First-principles data

a shorted capacitor of polar (Pca21) Hf0.5Zr0.5O2 (001) between Mo(110) electrodes, 8 cation planes thick, ordered alloy, bcc Mo strained to fit the film, abrupt single-domain model, polarization counted from cubic fluorite, with Ta in place of all the outermost cations and 1/2 O added for each outermost cation at its top interface, polarized away from the top interface; PBEsol with a finer k-mesh on r2SCAN+rVV10 geometries (remark: the same calculation in HSE06 missed its lab check); electron barrier (interface that the polarization points away from) 1.73 eV; electron barrier (interface that the polarization points toward) 1.24 eV; hole barrier (interface that the polarization points away from) 2.32 eV; hole barrier (interface that the polarization points toward) 2.82 eV
Pca2_1 HfO2(111) ferroelectric capacitor with Cu(111) electrodes under short-circuit boundary conditions, film: 6 cation layers, single domain, electrodes: FCC Cu strained to film, interfaces: abrupt, polarization reference: cubic fluorite; HSE06 band edges on the r2SCAN+rVV10 line-up (remark: this method missed its lab check; the electrode is strained by up to 6.2%; an electrode reconstructed); electron barrier (interface that the polarization points away from) 2.30 eV; electron barrier (interface that the polarization points toward) 2.14 eV; hole barrier (interface that the polarization points away from) 3.81 eV; hole barrier (interface that the polarization points toward) 3.96 eV
tetragonal (P4mm) PbTiO3(001) sandwiched between short-circuited Pt(001) electrodes, 13 cation planes thick, ending in TiO2, fcc Pt strained to fit the film, abrupt single-domain model; spin-polarized r2SCAN+rVV10 on geometries relaxed without spin (remark: the same calculation in HSE06 missed its lab check; a band edge is near the Fermi level in r2SCAN+rVV10, so carriers may spill into the film); electron barrier (interface that the polarization points away from) 0.80 eV; electron barrier (interface that the polarization points toward) 0.27 eV; hole barrier (interface that the polarization points away from) 1.22 eV; hole barrier (interface that the polarization points toward) 1.75 eV
FE HfO2(001) (Pca2_1) between Co-terminated CoSi2(001) plates with no voltage across them, monodomain ferroelectric 8 cation layers thick, CoSi2 (CaF2 structure) constrained to its in-plane lattice, abrupt interfaces, polarization with respect to Fm-3m fluorite; RPBE on r2SCAN+rVV10 geometries (remark: the same calculation in HSE06 missed its lab check; the electrode is strained by up to 5.6%); electron barrier (interface that the polarization points away from) 1.83 eV; electron barrier (interface that the polarization points toward) 2.98 eV; hole barrier (interface that the polarization points away from) 2.81 eV; hole barrier (interface that the polarization points toward) 1.66 eV